Calculated properties

Q: What does LDA give for ordered Mg<sub>0.5</sub>Zn<sub>0.5</sub>O [R-3m] (-0.8% strain applied along the [1-100] axis)?
A: The volume is 9.2 Å³ per atom.